A Ga atom (bonded to 5 O; 3.65 Å from the defect) at an O vacancy holding one H (charge -1; as H on metal; the missing O was bonded to 1 In, 2 Ga and 1 Zn; nearest metals Ga at 1.6 Å, In at 1.8 Å, Ga at 2.1 Å, Zn at 2.6 Å and Zn at 3.6 Å) in amorphous In-Ga-Zn-O (In:Ga:Zn = 1:2:1) was studied in LAK on r2SCAN geometries (remark: such values missed their lab check; a learned potential made the glass; metals trap two of the electrons, and in HSE06 such forms are almost never as stable as charge +1), where its ⁷¹Ga quadrupole coupling constant (C_Q) equals 26.9 MHz.

hcp Ru(0001) on both sides of 3.5 N atoms per nm² (listed from the bottom up, close-packed rows parallel) was studied in PBEsol + Landauer transport (remark: the same calculation in r2SCAN missed its lab check on sharp joins of pure metals; an idealized interface), where its resistance–area product (RA) equals 0.473 fΩ m², its average reflection probability R equals 44.4 % and its ballistic Landauer conductance per unit area equals 0.9394 ×10¹⁵ S/m².

atomic Mo bound to the oxygen-modified Mo(110) surface (8.0 O adatoms per nm²) (1.12 nm² cell) was studied in r2SCAN+rVV10//rev-vdW-DF2 (remark: the same calculation in rev-vdW-DF2 missed its lab check on clean surfaces), where its E_f vs. bulk Mo equals 1.97 eV and its change in adsorption energy relative to the clean surface (positive = weaker binding) equals 0.79 eV.

Within DD-PBE0 on r2SCAN+rVV10 geometries, perovskite-type NaTaO3 ((001) film at 0% biaxial strain, space group Pnma) (remark: not checked against measurements) is found to have a computed E_gap of 4.52 eV.

the gas-phase reaction CHCF → CHC + F was studied in rev-vdW-DF2//PBE0-D3(BJ) (remark: not checked against measurements), where its reaction enthalpy at 298 K equals 580.2 kJ/mol.

An In atom (bonded to 6 O; 3.70 Å from the defect) at an O vacancy (charge 0; the missing O was bonded to 3 In and 1 Ga; nearest metals Ga at 1.6 Å, In at 1.9 Å, In at 2.4 Å, In at 2.5 Å and In at 3.7 Å) in amorphous In-Ga oxide (In:Ga = 3:1) was studied in LAK on r2SCAN geometries (remark: such values missed their lab check, which had only other elements; a learned potential made the glass), where its ¹¹⁵In quadrupolar coupling constant C_Q equals 109 MHz.

gaseous GeMe3 (name: trimethylgermanium) was studied in ωB97M-V//ωB97X-D3(BJ), where its cation relaxation energy (E_relaxed − E_neutral geometry) equals -1.01 eV and its anion energy change on optimisation from the neutral molecule's geometry equals -0.66 eV.

A surface O atom (bonded to 2 Al, and to Si of the adsorbate; accepting an H bond from O; 0.1 Å above the adsorbate-free surface's top heavy atom) beside the adsorbed product of the step O-H* + Si2H6 → O-SiH3* + SiH4 on hydroxylated (0001) surface of α-Al2O3 with a bridging OH density of 15.3 nm⁻² (coverage 0.73 per nm²) was studied in PBEsol ΔSCF on r2SCAN+rVV10 geometries (remark: its lab check passed, but had no case like this; the product may have lower forms), where its O 1s core-level binding energy (CLBE, from the surface's pre-adsorption vacuum level, aligned to one measured peak) equals 535.42 eV and its ΔBE(O 1s) vs. the substrate peak equals 1.08 eV.

Within r2SCAN with semicore states, an O atom (bonded to 1 In, 1 Ga and 1 Zn at 1.80 to 2.11 Å) in underdense amorphous InGaZnO4 of density 4.75 g/cm³ (defect-free, quenched sample 2) (remark: such values missed their lab check; a learned potential made the glass; the sign means little, as η is near 1) is found to have a C_Q (e²qQ/h) of ¹⁷O of 4.18 MHz.

Within r2SCAN-D4//ωB97X-D3(BJ), the gas-phase dissociation ZrCl2(NEtMe) → ZrCl(NEtMe) + Cl (remark: not checked against measurements; a ground state's spin is unsure) is found to have a bond dissociation energy (BDE) at 0 K of 5.38 eV.

One He atom in amorphous GeS2 (at one cell's bottleneck, centred 2.25 Å from the nearest atom of the undisturbed glass, closest contact He to S 2.66 Å, at the transition state) was studied in r2SCAN+rVV10 (remark: a learned potential made the glass), where its harmonic wavenumber ν̃ of the highest-frequency guest mode in a rigid glass matrix equals 400 1/cm and its rigid-host harmonic frequency ω of guest mode 2 (in descending order of frequency) equals 240 1/cm.

Within scalar-relativistic Hartree-Fock, the Ru + Sb system (two neutral atoms in free space) (lowest electronic state found, spin-unrestricted) (remark: unlike r2SCAN's) is found to have a twice the total spin projection (2S_z) at 0.45 Å of 5, a twice the total spin projection (2S_z) at 0.5 Å of 7, a twice the total spin projection (2S_z) at 1.3 Å of 3, a twice the total spin projection (2S_z) at 1.4 Å of 3, a twice the total spin projection (2S_z) at 1.5 Å of 5 and a twice the total spin projection (2S_z) at 1.6 Å of 3.